DFT results

When Ta2Co (space group No. 140) ([001] axis strained uniaxially by -1.6%) is calculated with PBEsol (remark: doubtful: the average over energy may be far from the value at the Fermi level itself, and can even change the other way), the density of states within about 0.2 eV of the Fermi level is 0.819 states/eV per atom.
When La3RhIn3Sn2 (space group No. 189) is calculated with mBEEF, the density of states within about 0.2 eV of the Fermi level is 0.433 states/eV per atom.